According to PBEsol, a $\mathrm{Ta_{Y}}$ center (next to 2 Cu, 3 S and 1 Se) in Y$_4$CuSeS$_2$ (space group P2/m) (on 1 of 16 sublattice sites) has an energy of substitution of 2.79 eV. At the PBEsol level, a $\mathrm{Ge_{Al}}$ center (next to 9 Al and 3 Cr) in α-Cr$_5$Al$_8$ (on 1 of 16 sublattice sites) shows an energy of substitution of 0.29 eV. At the optB88-vdW level, a $\mathrm{Bi_{As}}$ center in Hf$_2$Ni$_9$As (space group P4/mmm) (on 1 of 4 sublattice sites) (remark: doubtful: it includes the strain energy of another functional's geometry) shows an energy of substitution of 1.26 eV. At the PET-OMat-S (machine-learned potential) level, a $\mathrm{N_{C}}$ center in simple hexagonal graphite (C) (on 1 of 36 sublattice sites) (remark: doubtful: it includes the strain energy of another functional's geometry) shows an energy of substitution of 0.29 eV. At the r2SCAN+rVV10 level, a $\mathrm{Fe_{Si}}$ center in Ba$_3$SiO$_5$ (space group I4/mcm) (on 1 of 4 sublattice sites) shows an energy of substitution of 6.12 eV. At the PBEsol level, a $\mathrm{Li_{Sn}}$ center in alpha-Sn (space group Fd$\bar{3}$m) (on 1 of 32 sublattice sites) (remark: doubtful) shows an energy of substitution of 1.10 eV. According to TPSS, a $\mathrm{Sn_{Al}}$ center (site 2 of 3) in Y$_2$AgAl$_8$ (space group Cmmm) (on 1 of 24 sublattice sites) (remark: doubtful: it includes the strain energy of another functional's geometry) has an energy of substitution of 0.18 eV. At the PBEsol level, a $\mathrm{Si_{As}}$ center in Y$_5$As$_3$ (space group P$\bar{3}$1m) (on 1 of 18 sublattice sites) shows an energy of substitution of 1.07 eV. According to HSE06, a $\mathrm{In_{Si}}$ center in SrPdAuSi$_2$ (space group I$\bar{4}$m2) (on 1 of 10 sublattice sites) has an energy of substitution of 0.01 eV. At the LDA level, Hf substituting for Ta (site 2 of 3) in Ta2NbW3 (space group C2/m) (1 in 12) (remark: doubtful: it includes the strain energy of another functional's geometry) shows an energy of substitution of 0.58 eV. At the MACE-MPA-0 (machine-learned potential) level, a $\mathrm{As_{O}}$ center (site 2 of 2) in PdSO$_4$ (space group C2/c) (on 1 of 32 sublattice sites) shows an energy of substitution of 3.01 eV. At the GAM level, a $\mathrm{Mn_{Ca}}$ center in CaF$_2$ (space group Fm$\bar{3}$m) (on 1 of 8 sublattice sites) shows an energy of substitution of 3.57 eV. According to r2SCAN, a $\mathrm{Ag_{Al}}$ center (4-fold site) in brownmillerite-type Ca$_2$Al$_2$O$_5$ (on 1 of 8 sublattice sites) has an energy of substitution of 9.56 eV. According to LDA, a $\mathrm{Te_{Sb}}$ center (site 1 of 2) in Zn$_2$Sn$_2$AsSb$_3$ (space group C2) (on 1 of 12 sublattice sites) (remark: doubtful: it includes the strain energy of another functional's geometry) has an energy of substitution of 0.08 eV. At the HSE06 level, a $\mathrm{Hg_{Al}}$ center in chalcopyrite CuAlSe$_2$ (space group I$\bar{4}$2d) (on 1 of 8 sublattice sites) (remark: doubtful: it includes the strain energy of another functional's geometry) shows an energy of substitution of 2.83 eV. At the r2SCAN level, a $\mathrm{Cd_{Mg}}$ center in ordered MgIn$_{4.5}$Ga$_{0.5}$ (space group P4/mmm) (on 1 of 4 sublattice sites) shows an energy of substitution of 0.38 eV.